DFT results

crystal	functional	remark	result
Fe₂O₃(011̄2) [R3̄c]/AlPO₄(101̄0) [P3₁21], lattice match 2	r2SCAN+rVV10	-	work of separation 1.05 J/m²; shortest distance across 1.78 Å; interface dipole -1.56 eV
Ga₄GeO₈(201̄) [C2/m]/MoSe₂(0001) [P6₃/mmc]	r2SCAN+rVV10	-	work of separation 0.243 J/m²; shortest distance across 3.02 Å; interface dipole 0.669 eV
Ag₂BaGeS₄(110) [I4̄2m]/In₄Sn₃O₁₂(001) [P1̄] heterojunction	r2SCAN+rVV10 with HSE06 band edges	-	valence offset (film less substrate) 2.90 eV; conduction offset (film less substrate) 1.74 eV
PrN(100) [Fm3̄m]/BaSnO₃(100) [Pm3̄m] heterojunction	r2SCAN+rVV10 with HSE06 band edges	4f levels left out	valence offset (film less substrate) 2.16 eV; conduction offset (film less substrate) -0.00942 eV
Ba₃P₄(010) [Fdd2]/Ba₂ZnN₂(001) [I4/mmm]	r2SCAN+rVV10	-	work of separation 0.650 J/m²; shortest distance across 2.54 Å; interface dipole 0.509 eV
a-Al₀.₅Si₀.₅O₁.₀₇N₀.₄₆/GaN gate stack	DFT (r2SCAN)	a learned potential made the glass	insulator density 2.55 g/cm³; insulator's optical permittivity 2.74
amorphous La0.6Si0.4O1.46N0.16 on GaN	dielectric-dependent PBE0	a learned potential made the glass	theoretical insulator gap 5.36 eV
GeI2 on GeH	r2SCAN+rVV10 with HSE06 band edges	-	electron barrier from the lower sheet into the upper -0.420 eV
SrY₂O₄(100) [Pnma]/Ge(111) [Fd3̄m], lattice match 3	r2SCAN+rVV10	-	work of separation 0.959 J/m²; shortest distance across 1.88 Å; interface dipole -2.67 eV
GaAs0.625Sb0.375/In0.5625Al0.0625Ga0.375As on In0.9375Al0.0625P(001)	HSE06 with spin–orbit coupling	-	electron barrier from the first layer into the second -0.341 eV; hole barrier from the first layer into the second 0.352 eV; theoretical first layer's gap 0.691 eV; theoretical second layer's gap 0.702 eV
CaTe(100) [Fm3̄m]/CuGaS₂(110) [I4̄2d]	r2SCAN+rVV10	-	work of separation 0.432 J/m²; shortest distance across 2.72 Å; interface dipole -1.08 eV
Al(100) [Fm3̄m]/Ta₃S₂(010) [Aem2], lattice match 2	r2SCAN+rVV10	-	work of separation 0.552 J/m²; shortest distance across 2.32 Å; contact potential -0.632 eV